DFT results

Task: estimate the PET-OMat-S (machine-learned potential) result for a substitutional Co impurity at the Ni site in intermetallic Fe7Ni (P4/mmm, no. 123) (1 in 4).
Answer: substitution energy E_sub 0.10 eV

Task: estimate the r²SCAN result for a substitutional Ag impurity at the Zn site in intermetallic Au3Zn (P-6m2, no. 187) (1 in 9) (remark: doubtful).
Answer: substitution energy E_sub 0.52 eV

Task: estimate the MACE-MPA-0 (machine-learned potential) result for a substitutional Bi impurity at the vanadium site in vanadium aluminum carbide MAX phase (1 in 16).
Answer: substitution energy E_sub 5.17 eV

Task: estimate the r²SCAN result for a substitutional Au impurity at the Co site in intermetallic LaCo (P6_3/mmc, no. 194) (1 in 16) (remark: doubtful: it includes the strain energy of another functional's geometry).
Answer: substitution energy E_sub -0.81 eV

Q: What does HSE give for a substitutional Sr impurity at the Ba site in barium titanium oxide (Ba2Ti5O9) (P4/mmm, no. 123) (1 in 4) (remark: doubtful: it includes the strain energy of another functional's geometry)?
A: The substitution energy E_sub is -0.12 eV.

Q: What does r2SCAN+rVV10 give for a substitutional Te impurity at the Bi site (site 1 of 2) in BiAs2S4 (P1, no. 1) (1 in 4)?
A: The substitution energy E_sub is 1.78 eV.

Task: estimate the r2SCAN+SOC result for a substitutional Ga impurity at the In site in indium aluminum antimonide (In2Al3Sb5) (Cm, no. 8) (1 in 6) (remark: doubtful: it includes the strain energy of another functional's geometry).
Answer: substitution energy E_sub 0.04 eV

Q: What does LDA give for a substitutional P impurity (site 6 of 9) in silicon (P2_1/m, no. 11) (1 in 36) (remark: doubtful: it includes the strain energy of another functional's geometry)?
A: The substitution energy E_sub is 0.12 eV.